First-principles data

We ran r²SCAN on BaZnBO3F in P-6 (+2% biaxial strain in the (11-20) plane) and found that its energy difference ΔE with respect to the unstrained lattice is 4.557 meV/atom and its mean in-plane stress (negative in compression) is 2.605 GPa.
We ran PBEsol on Ge$_4$Ni$_2$Ru in R-3m and found that its lowest ω$_{opt}$(Γ) (< 0 if imaginary) is 100.4 cm⁻¹.
We ran PET-OMat-S (machine-learned potential) on AgNiPtTa in I-4m2 and found that its isotropic shear modulus μ (Hill approximation) is 50.22 GPa, its Hill Young's modulus E$_H$ is 139.2 GPa, its elastic stiffness constant C$_{11}$ is 233.2 GPa, its elastic stiffness constant C$_{12}$ is 210.0 GPa, its elastic stiffness constant C$_{13}$ is 161.7 GPa and its elastic stiffness constant C$_{33}$ is 294.2 GPa.
We ran HSE06 on AgAl$_4$Ir$_2$Ni in Cmmm and found that its DOS near E$_F$ (about ±0.2 eV) is 0.189 states/eV per atom, its isotropic shear modulus μ (Hill approximation) is 78.04 GPa, its Hill Young's modulus E$_H$ is 204.7 GPa, its Poisson's ratio (Hill) is 0.312, its polycrystalline longitudinal elastic wave velocity v$_l$ is 5.331 km/s and its polycrystalline transverse sound velocity is 2.788 km/s.